## Sn2Ge3Si3 in P3m1
r2SCAN meta-GGA results
DOS within ~0.4 eV of E_F: 0.044 states/eV per atom

## Ti3Pd5 in #123, magnesium substitutional on titanium (next to 10 Pd and 4 Ti), 1 in 12
DFT (PBE) results
DOS within ~0.4 eV of E_F: 0.788 states/eV per atom

## Pd4GeSi3 in #146, tin substitutional on germanium, 1 in 4
DFT (PBE) results
DOS within ~0.4 eV of E_F: 0.376 states/eV per atom

## ZrNb3Si2C6 in #156, nitrogen substitutional on carbon (site 3 of 6), 1 in 18
DFT (PBE) results
remark: doubtful: the average over energy may be far from the value at the Fermi level itself, and can even change the other way
DOS within ~0.4 eV of E_F: 0.315 states/eV per atom

## Ti5Ge3 in P63/mcm, neutral N interstitial, 32-atom cell
DFT (PBE) results
DOS within ~0.4 eV of E_F: 0.688 states/eV per atom

## AlZr in P-6m2, W substituting for Zr, 1 in 18
optB88-vdW results
DOS within ~0.4 eV of E_F: 0.965 states/eV per atom

## Cu3Au-type MnPt3
PW91 results
DOS within ~0.4 eV of E_F: 0.816 states/eV per atom
spin polarization near E_F: 28.60 %
maximum spin magnetic moment on a single atom: 3.835 Bohr magnetons
experimental value: ordered moment 3.6 μB (Cu3Au type, for Mn, 77 K, atomically ordered)

## MgAl3 in Cmmm
DFT (PBE) results
DOS within ~0.4 eV of E_F: 0.344 states/eV per atom

## GeSi3C3Sn in #156, neutral carbon vacancy (next to 3 Si and 1 Sn), 32-atom cell
DFT-LDA results
DOS within ~0.4 eV of E_F: 0.197 states/eV per atom

## Sn3Si5 in #121
DFT (PBEsol) results
DOS within ~0.4 eV of E_F: 0.421 states/eV per atom

## Zr3CN in #161, sulfur substitutional on nitrogen, 1 in 6
r2SCAN meta-GGA results
DOS within ~0.4 eV of E_F: 0.560 states/eV per atom

## Zr2Sn3Se10 in #12
PBE+D3(BJ) results
DOS within ~0.4 eV of E_F: 0.233 states/eV per atom

## HfZr2Ti2N5 in #139, chlorine substitutional on nitrogen (next to 1 Ti and 5 Zr), 20% Cl
DFT (PBE) results
remark: doubtful: the average over energy may be far from the value at the Fermi level itself, and can even change the other way
DOS within ~0.4 eV of E_F: 0.396 states/eV per atom

## full-Heusler VCo2Sn, aluminum substitutional on tin, 1 in 8
r2SCAN meta-GGA results
remark: doubtful
DOS within ~0.4 eV of E_F: 0.456 states/eV per atom
spin polarization near E_F: 92.92 %

## Ti7Nb3Si6 in #189, scandium substitutional on titanium (15-fold site), 1 in 14
DFT (PBEsol) results
DOS within ~0.4 eV of E_F: 0.790 states/eV per atom

## PbCdSnTe3 in P3m1, neutral Te vacancy (next to 3 Pb and 3 Sn), 24-atom cell
DFT (PBEsol) results
DOS within ~0.4 eV of E_F: 0.298 states/eV per atom

## WGeSi in C2/m
DFT (PBEsol) results
DOS within ~0.4 eV of E_F: 0.189 states/eV per atom

## NbW3Se7S in Pm
r2SCAN+D3(BJ) results
DOS within ~0.4 eV of E_F: 0.352 states/eV per atom

## Hf2Te3S3, ultrathin sheet
r2SCAN meta-GGA results
DOS within ~0.4 eV of E_F: 0.163 states/eV per atom

## CoNi3Si8 in #65, gold substitutional on nickel (site 1 of 2), 1 in 6
DFT (PBE) results
DOS within ~0.4 eV of E_F: 0.270 states/eV per atom

## Zr2Ta5C7 in #2
DFT (PBE) results
DOS within ~0.4 eV of E_F: 0.287 states/eV per atom

## NbW2MoS8 in #156
r2SCAN meta-GGA results
DOS within ~0.4 eV of E_F: 0.194 states/eV per atom

## copper(II) selenide in #129, neutral selenium vacancy, 32-atom cell
optB88-vdW results
DOS within ~0.4 eV of E_F: 0.681 states/eV per atom

## HfTaCN in #1, neutral tantalum vacancy (site 2 of 3), 24-atom cell
DFT (PBEsol) results
DOS within ~0.4 eV of E_F: 0.292 states/eV per atom